crystal  symmetry  functional  remark  result
potassium iron oxide (K2FeO4)  Cmcm  GGA-PBEsol  doubtful  hole mass (harmonic mean over directions) 2.283 m_e
VZr4C3N2  R-3m  r²SCAN  -  density of states within about 0.2 eV of the Fermi level 0.249 states/eV per atom